{"compound": "orthorhombic RhSi (rhodium monosilicide)", "space_group": "Pnma", "system": "platinum diffusion by exchange with a vacancy, Si-substitutional, in a pair with V_Si, axes chosen so that c > a > b", "method": "r2SCAN", "remark": "this method missed its lab check; an upper bound", "Q at fixed vacancy concentration [eV]": 0.15}
{"compound": "NH2/NH-terminated a-Si3N4 (4.3 NH2 nm⁻², 4.3 NH nm⁻²)", "system": "etch step (*N)2Si(OH)2 + H2O(g) → (*N)Si(OH)3 + *NH (H2O breaking the Si-N back bond, with a neighbouring group of the surface as the proton's relay; once the site has reacted with 1 H2O), central Si with r(Si–O) = 1.65, 1.66 Å and r(Si–N) = 1.74, 1.74 Å before reaction, scissile bond 1.74 Å, A_cell = 1.16 nm²", "method": "transition-state theory on r2SCAN+rVV10", "remark": "this method missed its lab check on barriers; its edge-sharing tetrahedra may be unusually reactive; one patch of a glass that a learned potential made; one site of one small amorphous model; the surface is metastable, as it has a lower form", "log10 of the forward rate per vacant site (s⁻¹) from the gas at a reactant partial pressure of 1 Torr and 250 °C": -3.2, "log10 of the forward rate per vacant site (s⁻¹) from the gas at a reactant partial pressure of 1 Torr and 600 °C": -0.7, "log₁₀[k(25 °C)/s⁻¹] for reaction from the adsorbed complex": -8.9, "log₁₀[k(250 °C)/s⁻¹] for reaction from the adsorbed complex": 0.8, "log₁₀[k(600 °C)/s⁻¹] for reaction from the adsorbed complex": 6.0}
{"compound": "m-hafnium(IV) oxide", "system": "indium atom occupying a hafnium lattice site complexed with copper at an interstitial site, charge -1, spin 1/2, about C1 symmetry, nucleus: Cu with 3 O at 1.96 to 2.27 Å, 1 In at 2.58 Å and 3 Hf at 2.58 to 2.76 Å, part of the defect and with the most spin", "method": "r2SCAN on HSE06 geometries", "remark": "transition-metal guests' couplings missed their lab check; this charge is never the stable one", "A_iso(⁶³Cu) [MHz]": 2136, "⁶³Cu anisotropic hyperfine constant b (A∥ = a + 2b) [MHz]": 43.3}
{"compound": "amorphous GaZnO_x (Ga/Zn = 5/1)", "system": "O atom (bonded to 3 Ga at 1.85 to 1.91 Å) (the higher in coupling of 2 such), no defects, quench #5", "method": "HSE06 on r2SCAN geometries", "remark": "such values missed their lab check; a learned potential made the glass", "oxygen-17 quadrupolar coupling C_Q [MHz]": 6.48}
{"compound": "α-cristobalite SiO2(101) with 4.9 Si-CH3 per nm²", "system": "recoil ejection of Si(CH3) from the surface, single trajectory, recoil energy 27.35 eV, whole Si(CH3) group kicked along the outward surface normal, 3 Si–O bonds to the surface, group's Si atom 2.42 Å below the topmost atom, 1.63 nm² cell, 0 K", "method": "r2SCAN molecular dynamics", "potential energy gained by the system at time 4.89 fs [eV]": 2.94, "potential energy gained by the system at time 9.84 fs [eV]": 7.69, "potential energy gained by the system at time 15.82 fs [eV]": 12.05, "potential energy gained by the system at time 23.05 fs [eV]": 14.56, "potential energy gained by the system at time 31.38 fs [eV]": 15.90, "potential energy gained by the system at time 220.41 fs [eV]": 16.02}
{"compound": "fluorinated (111) facet of bixbyite In2O3 carrying 3.4 F per square nanometre", "system": "reaction In(N2H4)* + 3 F* → In vacancy + InF3(N2H4)(g) at a top In atom (originally bonded to 3 O and 3 F), simulation cell with a 1.78 nm² cross-section parallel to the surface", "method": "RPBE//r2SCAN+rVV10", "remark": "not checked against measurements; a state may be metastable", "desorption energy of the etching product [eV]": 2.87}
{"compound": "the reaction H2* → 2 H* on Ru(0001) precovered with 6.9 CH3 per nm²", "system": "1.02 nm² cell", "method": "harmonic transition-state theory on rev-vdW-DF2", "remark": "this method missed its lab check on clean surfaces' barriers", "log₁₀(k_−1/s⁻¹), reverse step, per site with θ = 1 for each reacting adsorbate, T = 300 °C": 10.4, "log10 γ (reaction probability per gas-phase collision with the surface, no blocking by the layer, 300 °C)": 0.0}
{"compound": "rutile tin(IV) oxide", "space_group": "P42/mnm", "system": "zinc atom occupying a tin lattice site complexed with an oxygen vacancy, charge +1, spin 1/2, about Cs symmetry, nucleus: Sn with 6 O at 1.99 to 2.17 Å, 2.17 Å from the atom with the most spin", "method": "r2SCAN on HSE06 geometries", "remark": "the isotropic part lacks core polarization", "isotropic ¹¹⁹Sn hyperfine coupling constant A_iso [MHz]": 135, "anisotropic ¹¹⁹Sn hyperfine coupling constant b (A∥ = a + 2b) [MHz]": 6.29}
{"compound": "uncovered (110) face of molybdenum", "system": "band of the rock of CH2 bonded to C and Ru (mixed with the rock of CH3 bonded to C; C-C stretch of CH3 bonded to C; the higher in wavenumber of 2 such; one mode per cell) at the reacting site after the step Ru(dmbd)(CO)3 → Ru(dmbd)(CO)2* + CO* (dmbd = 2,3-dimethylbutadiene), cell covering 1.1 square nanometres", "method": "r2SCAN+rVV10", "remark": "the product may have lower forms", "weight of the assigned motion in the band [%]": 34}
{"compound": "wurtzite GaN", "space_group": "P63mc", "system": "B on Ga's site next to Ca on Ga's site, charge 0, Cs symmetry, local vibrational mode: the 8th highest of 9, in a phonon gap", "method": "r2SCAN", "fraction of the mode's kinetic energy localized on the defect's B atom": 0.20, "squared amplitude of the normalised mass-weighted eigenvector on one N atom at a distance of 1.44 Å from the defect B": 0.19, "kinetic energy distribution (KED) fraction for the more strongly contributing of 2 N atoms located 1.54 Å from the defect B": 0.19, "fraction of the mode's kinetic energy on an N atom 1.54 Å from the defect's B (smaller fraction of 2 such atoms)": 0.19, "fraction of the mode's kinetic energy on a nearby Ca atom": 0.05}
{"compound": "orthorhombic IrSi (iridium monosilicide)", "space_group": "Pnma", "system": "nickel atom occupying a silicon lattice site", "method": "optB86b-vdW on r2SCAN geometries", "Ni magnetic moment [Bohr magnetons]": 0}
{"compound": "the reaction Rh(EtCp)(chd)* → Rh(cyclo[CH2CHCHCHCHCH])(EtCp)* + H* on Rh(111) precovered with 7.6 O per nm²", "system": "1.57 nm² cell, chd: 1,3-cyclohexadiene", "method": "optB88-vdW//rev-vdW-DF2", "remark": "the same calculation in rev-vdW-DF2 missed its lab check on clean surfaces' barriers; the layer rearranges into a lower form than its reference; includes a transfer of charge that depends on the cell, and is probably overstated; the layer has a lower arrangement that the search missed; counts from the reactant's rearranged layer; the top may be too high, as its layer is in a higher form than the reactant's; the search may have missed a lower arrangement of the layer", "reaction barrier measured from the adsorbed reactant [eV]": 0.35}
{"compound": "AlAs (aluminium arsenide)", "system": "hydrogen at an interstitial site, q = +1", "method": "HSE06 (partly with r2SCAN force constants) + T-matrix", "remark": "not checked against measurements; the defect's scattering is probably a little low; a charged defect's resonance can depend on the cell's size; rough, as an atom is too loosely held to be harmonic", "minimum resonant phonon-scattering frequency, sharp or broad, from the phase shifts δ(ω) [THz]": 1.8}
{"compound": "S_Al defect in the topmost plane of the Al-terminated (100) surface of NiAl", "method": "rev-vdW-DF2", "remark": "this method missed its lab check on pure metals; metastable, as the impurity lies over 1 eV lower away from the site", "segregation energy E_seg with respect to the same type of site at a depth of 5.7 Å (negative if this site is favoured) [eV]": -2.30}
{"compound": "beta-gallium sesquioxide", "system": "hafnium atom occupying a gallium lattice site complexed with a zinc atom occupying a gallium lattice site, charge +1, spin 1/2, on the Ga site with 4 O at a mean 1.84 Å and the Ga site with 6 O at a mean 2.00 Å, about C1 symmetry, nucleus: Ga with 4 O at 1.83 to 1.88 Å, 3.26 Å from the atom with the most spin", "method": "PBEsol on HSE06 geometries", "⁶⁹Ga quadrupole coupling constant [MHz]": 19.7, "spin density integrated over the atom's Voronoi cell [electrons]": -0.001}
{"compound": "gaseous ScCp2(SiH3)", "system": "name: bis(cyclopentadienyl)(silyl)scandium", "method": "binary-encounter-Bethe (BEB) theory on Hartree-Fock orbitals with an ωB97M-V threshold", "remark": "not checked against measurements", "kiz (Maxwellian, Te = 2 eV) [m³/s]": 1.6e-15, "kiz (Maxwellian, Te = 3 eV) [m³/s]": 9.6e-15, "kiz (Maxwellian, Te = 5 eV) [m³/s]": 5e-14, "kiz (Maxwellian, Te = 10 eV) [m³/s]": 2.3e-13}